{"formula": "Ru (0001), bare", "case": "reaction Hf(NMe2)4 → C8H23HfN4* + H* (by C-H scission; Hf(NMe2)4 = tetrakis(dimethylamido)hafnium) at a full inhibitor layer of diethyl sulfide (bound by Et2S → C2H5S* + C2H5*; 2.5 per nm²), lateral cell area: 1.57 nm²", "xc": "r2SCAN+rVV10", "remark": "not checked against measurements; the inhibitors move aside, over an unknown barrier", "transition-state energy relative to the separated reactants [eV]": 0.22, "energy barrier with respect to the adsorbed state [eV]": 1.11, "E_TS(inhibited) − E_TS(uninhibited), each at its best site [eV]": 3.80, "final-state energy with products adsorbed, relative to reactants at infinite separation [eV]": -0.44}